Simulation summary

## hydroxylated (1̄11) surface of monoclinic ZrO₂ with 4.5 bridging OH groups per nm², surface O atom (bonded to 2 Zr; 0.4 Å below the adsorbate-free surface's top heavy atom) beside the adsorbed product of the step O-H* + (O)2Zr(C5H5)(NMe2)* → (O)3Zr(C5H5)* + HNMe2 (earlier: ZrCp(NMe2)3 binds at O-H and loses NMe2 as HNMe2, then the grafted group loses NMe2 as HNMe2 to another O-H), coverage 0.75 per nm²
PBEsol ΔSCF on r²SCAN+rVV10 geometries results
remark: its lab check passed, but had no case like this; the product may have lower forms
O 1s core-level binding energy (CLBE, from the surface's pre-adsorption vacuum level, aligned to one measured peak): 533.87 eV
O 1s core-level shift with respect to the substrate line: -0.96 eV